yttrium gold copper silicide YAuCuSi₂ (I-4m2, #119) by r2SCAN+SOC → calculated electronic band gap 0.0 eV